Calculated properties

diamond (carbon), Nb on a lattice site (Nb_C), total spin moment of 0 μB in the +1 charge state and 1 μB in the 0 charge state / hybrid DFT (HSE06) (remark: such energies were too low in their lab check) / photon energy of vertical emission on electron capture at charge +1, if radiative 2.04 eV / vertical optical ionization energy, electron to the conduction band, initial charge state 0 3.40 eV / vertical transition energy for radiative hole capture, initial charge state 0 1.90 eV / vertical hole photoionization energy of the defect in charge state +1 3.26 eV
α-aluminum oxide, substitutional Sc on the Al site (Sc_Al), total spin moment of 0 μB in the 0 charge state and 1 μB in the -1 charge state / DD-r²SCAN (remark: such values missed their lab check) / photon energy of vertical emission on electron capture at charge 0, if radiative 0.28 eV / vertical optical ionization energy, electron to the conduction band, initial charge state -1 2.74 eV / vertical transition energy for radiative hole capture, initial charge state -1 7.41 eV / vertical hole photoionization energy of the defect in charge state 0 9.87 eV
beta-gallium(III) oxide (C2/m), substitutional Na on the Ga site (Na_Ga), at the Ga site with 6 O neighbors (average distance 2.00 Å), spin moment 2 μB in the +2 charge state and 1 μB in the +1 charge state / DD-r²SCAN (remark: such values missed their lab check) / photon energy of vertical emission on electron capture at charge +2, if radiative 2.91 eV / vertical optical ionization energy, electron to the conduction band, initial charge state +1 5.42 eV
3C-SiC (F-43m), Zn on Si's site, net spin 1 μB at charge -1 and 0 μB at charge -2 / HISS (remark: such values missed their lab check) / photon energy of vertical emission on electron capture at charge -1, if radiative 0.61 eV / vertical optical ionization energy, electron to the conduction band, initial charge state -2 1.58 eV / vertical transition energy for radiative hole capture, initial charge state -2 1.17 eV / vertical hole photoionization energy of the defect in charge state -1 2.14 eV
bixbyite indium(III) oxide, substitutional Tc on the In site (Tc_In), In site in a shell of 6 O, mean radius 2.19 Å, charge states +2 and +1 with net moments of 2 μB and 3 μB respectively, the +1 state being metastable / HISS (remark: such values missed their lab check) / photon energy of vertical emission on electron capture at charge +2, if radiative 0.37 eV / vertical optical ionization energy, electron to the conduction band, initial charge state +1 2.95 eV
monoclinic HfO2 (P21/c), Ba on Hf's site next to Ta on Hf's site, net spin 1 μB at charge 0 and 0 μB at charge -1, in a metastable form at charge -1 / DD-r²SCAN (remark: one charge is never the lowest (negative U); such values missed their lab check) / photon energy of vertical emission on electron capture at charge 0, if radiative 3.00 eV / vertical optical ionization energy, electron to the conduction band, initial charge state -1 6.02 eV
tetragonal STO, substitutional Tc on the Ti site (Tc_Ti), total spin moment of 1 μB in the +2 charge state and 2 μB in the +1 charge state / HISS (remark: depends on the cell's size; may include a distortion of the host itself; such values missed their lab check) / photon energy of vertical emission on electron capture at charge +2, if radiative 1.45 eV / vertical optical ionization energy, electron to the conduction band, initial charge state +1 3.51 eV / vertical transition energy for radiative hole capture, initial charge state +1 0.55 eV / vertical hole photoionization energy of the defect in charge state +2 2.61 eV
α-quartz silica, defect pair of an O vacancy and substitutional Ge on the Si site (V_O–Ge_Si), net magnetization 1 μB (q = +1), 0 μB (q = 0), metastable geometry for q = 0 / hybrid DFT (HSE06) (remark: one charge is never the lowest (negative U); such energies were too low in their lab check) / photon energy of vertical emission on electron capture at charge +1, if radiative 2.80 eV / vertical optical ionization energy, electron to the conduction band, initial charge state 0 5.80 eV / vertical transition energy for radiative hole capture, initial charge state 0 2.02 eV / vertical hole photoionization energy of the defect in charge state +1 5.02 eV
silicon-I, defect pair of Zn on a lattice site and Ge on a lattice site (Zn_Si–Ge_Si), total spin moment of 1 μB in the -1 charge state and 0 μB in the -2 charge state / DFT (r2SCAN) (remark: such energies were too low in their lab check) / photon energy of vertical emission on electron capture at charge -1, if radiative 0.21 eV / vertical optical ionization energy, electron to the conduction band, initial charge state -2 0.34 eV / vertical transition energy for radiative hole capture, initial charge state -2 0.43 eV / vertical hole photoionization energy of the defect in charge state -1 0.56 eV
CuAu-I ordered InGaAs2, substitutional Pd on the Ga site (Pd_Ga), total spin moment of 1 μB in the 0 charge state and 0 μB in the -1 charge state / hybrid DFT (HSE06) (remark: such energies were too low in their lab check) / photon energy of vertical emission on electron capture at charge 0, if radiative 0.13 eV / vertical optical ionization energy, electron to the conduction band, initial charge state -1 0.40 eV / vertical transition energy for radiative hole capture, initial charge state -1 0.23 eV / vertical hole photoionization energy of the defect in charge state 0 0.50 eV
hexagonal lanthana, substitutional Cr on the La site (Cr_La), total spin moment of 1 μB in the +2 charge state and 2 μB in the +1 charge state / hybrid DFT (HSE06) (remark: such energies were too low in their lab check) / photon energy of vertical emission on electron capture at charge +2, if radiative 2.60 eV / vertical optical ionization energy, electron to the conduction band, initial charge state +1 5.11 eV
zinc blende gallium arsenide, substitutional Sn on the As site (Sn_As), total spin moment of 1 μB in the 0 charge state and 0 μB in the -1 charge state / DFT (r2SCAN) (remark: depends on the cell's size; such energies were too low in their lab check) / photon energy of vertical emission on electron capture at charge 0, if radiative 0.73 eV / vertical optical ionization energy, electron to the conduction band, initial charge state -1 0.87 eV / vertical transition energy for radiative hole capture, initial charge state -1 0.09 eV / vertical hole photoionization energy of the defect in charge state 0 0.22 eV
baddeleyite (zirconium dioxide), substitutional Pb on the Zr site (Pb_Zr), total spin moment of 0 μB in the 0 charge state and 1 μB in the -1 charge state / HISS (remark: one charge is never the lowest (negative U); such values missed their lab check) / photon energy of vertical emission on electron capture at charge 0, if radiative 0.96 eV / vertical optical ionization energy, electron to the conduction band, initial charge state -1 3.52 eV
wurtzite GaN (P63mc), Cd on Ga's site next to Zn on Ga's site, net spin 2 μB at charge 0 and 1 μB at charge -1 / DD-r²SCAN (remark: such values missed their lab check) / photon energy of vertical emission on electron capture at charge 0, if radiative 2.63 eV / vertical hole photoionization energy of the defect in charge state 0 1.07 eV
germanium-I, defect pair of N on a lattice site and In on a lattice site (N_Ge–In_Ge), total spin moment of 0 μB in the 0 charge state and 1 μB in the -1 charge state / hybrid DFT (HSE06) (remark: depends on the cell's size; such energies were too low in their lab check) / photon energy of vertical emission on electron capture at charge 0, if radiative 0.09 eV / vertical optical ionization energy, electron to the conduction band, initial charge state -1 0.15 eV / vertical transition energy for radiative hole capture, initial charge state -1 0.64 eV / vertical hole photoionization energy of the defect in charge state 0 0.70 eV
anatase titanium dioxide (I4_1/amd), substitutional Cr on the Ti site (Cr_Ti), total spin moment of 2 μB in the 0 charge state and 3 μB in the -1 charge state / DFT (r2SCAN) (remark: such energies were too low in their lab check) / photon energy of vertical emission on electron capture at charge 0, if radiative 0.12 eV / vertical optical ionization energy, electron to the conduction band, initial charge state -1 1.93 eV
tetragonal germania, substitutional Ga on the Ge site (Ga_Ge), total spin moment of 1 μB in the 0 charge state and 0 μB in the -1 charge state / HISS (remark: such values missed their lab check) / photon energy of vertical emission on electron capture at charge 0, if radiative 2.61 eV / vertical hole photoionization energy of the defect in charge state 0 2.43 eV
cubic zinc telluride (F-43m), Te vacancy (V_Te), total spin moment of 1 μB in the +1 charge state and 0 μB in the 0 charge state / HISS (remark: one charge is never the lowest (negative U); such values missed their lab check) / photon energy of vertical emission on electron capture at charge +1, if radiative 0.45 eV / vertical hole photoionization energy of the defect in charge state +1 2.19 eV
cubic magnesium oxide (Fm-3m), Mg vacancy (V_Mg), total spin moment of 4 μB in the +2 charge state and 3 μB in the +1 charge state / DFT (r2SCAN) (remark: the spin is unsure; one charge would lose its carrier to a band; depends on the cell's size; such energies were too low in their lab check) / photon energy of vertical emission on electron capture at charge +2, if radiative 5.63 eV / vertical hole photoionization energy of the defect in charge state +2 0.06 eV
monoclinic IGZO (P2/m), defect pair of substitutional Sn on the In site and substitutional N on the O site (Sn_In–N_O), cation-ordered cell, In site with 6 O neighbours (mean In–O 2.19 Å), O site with 1 Ga + 3 In neighbours (mean 2.15 Å), total moment 1 μB at q = +1 and 0 μB at q = 0 / DFT (r2SCAN) (remark: the pair isn't bound at some charges; such energies were too low in their lab check) / photon energy of vertical emission on electron capture at charge +1, if radiative 0.77 eV / vertical hole photoionization energy of the defect in charge state +1 1.02 eV
wurtzite aluminum nitride (P6_3mc), defect pair of an Al vacancy and substitutional C on the N site (V_Al–C_N), net magnetization 1 μB (q = +1), 0 μB (q = 0), metastable geometry for q = +1 / HISS (remark: it has rearranged away from the named sites; one charge is never the lowest (negative U); the same atoms are lower as another defect; such values missed their lab check) / photon energy of vertical emission on electron capture at charge +1, if radiative 2.98 eV / vertical optical ionization energy, electron to the conduction band, initial charge state 0 5.06 eV / vertical transition energy for radiative hole capture, initial charge state 0 1.56 eV / vertical hole photoionization energy of the defect in charge state +1 3.64 eV
cubic zinc sulphide, interstitial H (H_i), total spin moment of 1 μB in the 0 charge state and 0 μB in the -1 charge state / HISS (remark: one charge is never the lowest (negative U); such values missed their lab check) / photon energy of vertical emission on electron capture at charge 0, if radiative 0.83 eV / vertical optical ionization energy, electron to the conduction band, initial charge state -1 3.01 eV / vertical transition energy for radiative hole capture, initial charge state -1 0.91 eV / vertical hole photoionization energy of the defect in charge state 0 3.09 eV
HZO (Pc), substitutional S on the O site (S_O), 2Hf+1Zr-coordinated O site (mean 2.11 Å), net spin polarization 1 μB in the +3 charge state and 0 μB in the +2 charge state, +2 state taken in its metastable configuration / HISS (remark: one charge is never the lowest (negative U); such values missed their lab check) / photon energy of vertical emission on electron capture at charge +3, if radiative 3.36 eV / vertical optical ionization energy, electron to the conduction band, initial charge state +2 6.48 eV
rutile tin dioxide, substitutional Mg on the Sn site (Mg_Sn), total spin moment of 1 μB in the -1 charge state and 0 μB in the -2 charge state / DFT (r2SCAN) (remark: such energies were too low in their lab check) / photon energy of vertical emission on electron capture at charge -1, if radiative 0.78 eV / vertical hole photoionization energy of the defect in charge state -1 0.99 eV